DFT results

[PBEsol] Bi2In2Sb2Te9, Bi-site Cd in a sheet, 1 of 4 replaced: lattice constant a = 4.229 Å, lattice constant b = 11.23 Å, height between the outermost atoms = 7.434 Å, mean distance from the doped site to its 6 nearest neighbours = 3.037 Å, change in area per atom = -1.516 %
[r2SCAN] Ca3Sc2HfAs6 (C2/m): lattice constant a = 6.880 Å, lattice constant b = 11.92 Å, lattice constant c = 7.151 Å, density = 5.011 g/cm³, mean distance to the nearest neighbour = 2.786 Å, β of the conventional cell = 108.7 °
[r2SCAN] orthorhombic CdZnSnO4 (#51): lattice constant a = 6.186 Å, lattice constant b = 3.262 Å, lattice constant c = 8.966 Å
[r2SCAN] NbVO5 (Pmn21), Hf substituting for Nb, 25% Hf: lattice constant a = 3.723 Å, lattice constant b = 4.057 Å, mean distance from the doped site to its 6 nearest neighbours = 2.056 Å, change in volume per atom = 1.556 %
[r2SCAN] monoclinic SnSi4 (#12): lattice constant a = 13.27 Å, lattice constant b = 3.995 Å, lattice constant c = 9.794 Å, β of the conventional cell = 119.2 °
[PBEsol] Ba3Zn4Ga2 (C2/m), Al substituting for Zn (next to 2 Ga and 1 Zn), 1 in 12 (remark: doubtful: the cells may differ in a second way, such as a distortion that only some of them made, so their differences needn't come from the stated change): lattice constant a = 12.41 Å, lattice constant b = 4.411 Å, lattice constant c = 9.092 Å, mean distance from the doped site to its 3 nearest neighbours = 2.546 Å, change in volume per atom = 1.385 %
[r2SCAN] L12 CrPt3 (Pm-3m), Pd substituting for Pt, 1 in 24: lattice constant a = 3.893 Å, mean distance from the doped site to its 12 nearest neighbours = 2.753 Å, change in volume per atom = -0.049 %
[r2SCAN] monoclinic Mg3CdZn2Se6 (#8), Se-site Cl (site 2 of 6), 1 of 18 replaced: lattice constant a = 15.41 Å, lattice constant b = 4.153 Å, lattice constant c = 9.979 Å, mean distance from the doped site to its 4 nearest neighbours = 2.668 Å, change in volume per atom = 0.746 %
[r2SCAN] tetragonal Ti2Co (#140): lattice constant a = 5.841 Å, lattice constant c = 5.178 Å
[r2SCAN+rVV10] trigonal SnPtS3Te (#156): lattice constant a = 3.687 Å, lattice constant c = 11.71 Å
[r2SCAN] tetragonal Cu5Al11 (#99): lattice constant a = 3.870 Å, lattice constant c = 15.35 Å
[HSE06] cubic CsSrF3 (#221), F-site O, 1 of 21 replaced: lattice constant a = 4.790 Å, mean distance from the doped site to its 2 nearest neighbours = 2.501 Å, change in volume per atom = 0.092 %
[r2SCAN] ScNi9In2 (R-3m), Lu substituting for Sc, 1 in 4: lattice constant a = 4.805 Å, lattice constant c = 23.46 Å, mean distance from the doped site to its 20 nearest neighbours = 3.025 Å, change in volume per atom = 0.381 %
[r2SCAN] monoclinic TiNi2Al5 (#10), Al-site Ga (site 3 of 4), 1 of 20 replaced: lattice constant a = 4.596 Å, lattice constant b = 5.555 Å, lattice constant c = 4.642 Å, mean distance from the doped site to its 12 nearest neighbours = 2.719 Å, change in volume per atom = 0.048 %
[r2SCAN] Co4AgSe8 (I-4m2): lattice constant a = 7.122 Å, lattice constant c = 10.07 Å
[r2SCAN] orthorhombic Co3NiSi2 (#31): lattice constant a = 3.703 Å, lattice constant b = 4.861 Å, lattice constant c = 7.005 Å
[r2SCAN] Nb3B2 (P4/mbm), Mn substituting for Nb (12-fold site), 8.33% Mn: lattice constant a = 6.133 Å, lattice constant c = 3.279 Å, mean distance from the doped site to its 12 nearest neighbours = 2.662 Å, change in volume per atom = -2.795 %
[r2SCAN] CaY2ZrAs4 (P2/m), Na substituting for Ca, 1 in 4: lattice constant a = 6.981 Å, lattice constant b = 4.052 Å, lattice constant c = 7.083 Å, mean distance from the doped site to its 6 nearest neighbours = 2.894 Å, change in volume per atom = -0.178 %
[PBEsol] RuCoCu, film with its surfaces parallel to the (10-10) planes, ca. 9 Å thick: lattice constant a = 2.575 Å, lattice constant b = 12.42 Å, mean distance to the nearest neighbour = 2.443 Å, height between the outermost atoms = 7.882 Å
[r2SCAN] hexagonal ScPdGa (#189): lattice constant a = 7.305 Å, lattice constant c = 3.351 Å, density = 7.112 g/cm³, mean distance to the nearest neighbour = 2.688 Å, shortest distance between two atoms = 2.610 Å
[r2SCAN] trigonal MgCd3Se3Te (#156): lattice constant a = 4.389 Å, lattice constant c = 14.31 Å
[r2SCAN] orthorhombic InGaZnO4 (#63), In-site Mg, 1 of 4 replaced: lattice constant a = 5.699 Å, lattice constant b = 9.020 Å, lattice constant c = 6.373 Å, mean distance from the doped site to its 6 nearest neighbours = 2.124 Å, change in volume per atom = -1.739 %
[rVV10] TaWV2S8 (P-6m2): lattice constant a = 3.255 Å, lattice constant c = 24.43 Å
[PBEsol] HfTi4NbN6 (P4/mmm), Mn substituting for Ti (site 2 of 2), 1 in 16: lattice constant a = 3.045 Å, lattice constant c = 12.88 Å, mean distance from the doped site to its 6 nearest neighbours = 2.193 Å, change in volume per atom = 0.166 %